Simulation summary

crystal  space group  functional  remark  result
CuRh4  I4/m, tetragonal  DFT (r2SCAN)  -  average volume per atom 13.3 A^3/atom
NpY3Ca2N6  C2/m, monoclinic  DFT (r2SCAN)  -  magnitude of the Np spin magnetic moment with spin-orbit coupling 1.73 μB
W2Sc2C3  C2/m, monoclinic  DFT (r2SCAN)  metallic, and in good metals electrons carry most of the heat  Pugh's ratio B/G 1.38; longitudinal acoustic velocity 6.19 km s⁻¹; shear sound velocity 3.76 km s⁻¹; average sound velocity 4.15 km s⁻¹; TD 527 K; lower limit of lattice thermal conductivity 1.4 W m-1 K-1
Al17La2  R-3m, rhombohedral  DFT (r2SCAN)  -  interband ε2 at 0.5 eV 215; interband ε2 at 0.75 eV 127; interband ε2 at 1 eV 89; interband ε2 at 1.25 eV 65; interband ε2 at 1.5 eV 53; interband ε2 at 2 eV 30
AuCuO2  P63/mmc, hexagonal  DFT (r2SCAN)  -  abs. cross section per particle volume (small sphere in water, 400–700 nm) 20 μm²/μm³; abs. cross section per particle volume (small sphere in water, 700–1350 nm) 13 μm²/μm³
CsBaAu3H6  R3  DFT (r2SCAN)  -  conduction-band effective mass 0.54 m_e
La6Si2SbTe3  C2/m, monoclinic  r2SCAN+rVV10  -  number of electrons in occupied 5s states per Sb atom 1.5; barycentre of the filled part of the Sb 5s band referenced to the Fermi energy -9.03 eV; number of electrons in occupied 5p states per Sb atom 3.7; barycentre of the filled part of the Sb 5p band referenced to the Fermi energy -2.14 eV; number of electrons in occupied 5s states per Te atom 1.6; barycentre of the filled part of the Te 5s band referenced to the Fermi energy -11.66 eV
PtPd3Zr4  Pm, monoclinic  DFT (r2SCAN)  -  number of electrons in occupied 4d states per Zr atom 2.9; barycentre of the filled part of the Zr 4d band referenced to the Fermi energy -2.44 eV; number of electrons in occupied 4d states per Pd atom 9.1; barycentre of the filled part of the Pd 4d band referenced to the Fermi energy -4.01 eV; number of electrons in occupied 5d states per Pt atom 8.8; barycentre of the filled part of the Pt 5d band referenced to the Fermi energy -4.28 eV